DFT results

With r²SCAN, we obtain for YMgFeCo (space group Pmma, no. 51) a highest magnetic moment on any atom of 2.75 μB, a saturation magnetisation μ_0M_s of 0.00 T, an abs(P(EF)) of 0.0 % and an E(lowest non-FM order) − E(FM) of -11 meV per magnetic atom. With r²SCAN+rVV10, we obtain for ZnMn4S5 (space group I-4m2, no. 119) a calculated minimum direct band gap of 2.28 eV. Calculations on Ni2Mn5O12 (space group P-1) with PBE yield a density of 5.06 g/cc, a decomposition energy (negative if stable) of 38 meV/atom and an E_coh of 4.97 eV/atom. With r²SCAN, we obtain for Li8GdAg (space group C2/m) a highest magnetic moment on any atom of 7.46 μB, a saturation magnetisation μ_0M_s of 0.00 T, an abs(P(EF)) of 0.0 % and an E(lowest non-FM order) − E(FM) of -21 meV per magnetic atom. Calculations on CsNiSn2O6 (space group C2/m, no. 12) with r²SCAN (remark: the magnetic order is undecided) yield a highest magnetic moment on any atom of 1.63 μB, a saturation magnetisation μ_0M_s of 0.07 T and an E(lowest non-FM order) − E(FM) of 0.0 meV per magnetic atom. Calculations on Cs2Au3As2 (space group P-3m1) with r²SCAN+rVV10 yield a formation energy of -0.45 eV/atom. With r²SCAN, we obtain for UGeS (space group P4/nmm) an energy release (−ΔE) for reaction with water ice of 2.54 eV per molecule. With r²SCAN, we obtain for Ag6Al2Ge2O9 (space group P1, no. 1) a magnetic moment of 0.00 μB/atom.